Simulation summary

r2SCAN+rVV10 predicts that Br3Ca2Cl4Cs3 (space group Immm) has an atomic volume of 35.6 A^3/atom.

r2SCAN+rVV10 gives CdFKSe (space group P6_3mc) a main component Vzz of the EFG tensor at Se of -13.4 ×10²¹ V/m², an asymmetry parameter η of the Se EFG tensor of 0.00, a main component Vzz of the EFG tensor at F of 5.48 ×10²¹ V/m² and an asymmetry parameter η of the F EFG tensor of 0.00.

r2SCAN+rVV10 gives Cs4Pm3Se8Tb (space group R-3m) an atomic volume of 33.3 A^3/atom.

r2SCAN+rVV10 gives C10H8CdClN3O2 (space group P-1) an atomic volume of 10.9 A^3/atom.

r2SCAN+U predicts that Ba2V3O9 (space group P21) has a net magnetic moment μ of 0.00 μB per atom.

DFT-HSE06 predicts that Ag2HO14P4Rb3 (space group P-1) has a calculated VBM–CBM gap of 2.44 eV.

DFT-r2SCAN predicts that Pd5SnZr (space group P4/mmm) has a σ_abs/V for a small spherical nanoparticle in water at λ = 400–700 nm of 11 μm²/μm³ and a σ_abs/V for a small spherical nanoparticle in water at λ = 700–1350 nm of 2.5 μm²/μm³.

r2SCAN+rVV10 gives Tl2MnSnTe4 (space group I-42m) a calculated VBM–CBM gap of 0.70 eV.

DFT-r2SCAN gives CuHfPtRu (space group Pmmm) a number of electrons in occupied 5d states per Hf atom of 3.0, a normalized first moment of the occupied Hf 5d projected density of states about EF of -3.13 eV, a number of electrons in occupied 4d states per Ru atom of 7.5, a normalized first moment of the occupied Ru 4d projected density of states about EF of -1.98 eV, a number of electrons in occupied 5d states per Pt atom of 8.9 and a normalized first moment of the occupied Pt 5d projected density of states about EF of -3.73 eV.

DFT-r2SCAN predicts that NiGeSe (space group Pca21) has a number of electrons in occupied 3d states per Ni atom of 8.8, a normalized first moment of the occupied Ni 3d projected density of states about EF of -2.19 eV, a number of electrons in occupied 4s states per Ge atom of 1.6, a normalized first moment of the occupied Ge 4s projected density of states about EF of -8.09 eV, a number of electrons in occupied 4p states per Ge atom of 2.5 and a normalized first moment of the occupied Ge 4p projected density of states about EF of -3.34 eV.

DFT-r2SCAN predicts that Au4SnSr2Zn3 (space group P-4m2) has an ε2 at 0.5 eV excluding the intraband (Drude) term of 88, an ε2 at 0.75 eV excluding the intraband (Drude) term of 54, an ε2 at 1 eV excluding the intraband (Drude) term of 49, an ε2 at 1.25 eV excluding the intraband (Drude) term of 36, an ε2 at 1.5 eV excluding the intraband (Drude) term of 29 and an ε2 at 2 eV excluding the intraband (Drude) term of 18.

r2SCAN+U+rVV10 predicts that Cl5GaMn (space group C2/c) has a mean Mn spin moment together with the spin it induces in its surroundings of 5 μ_B.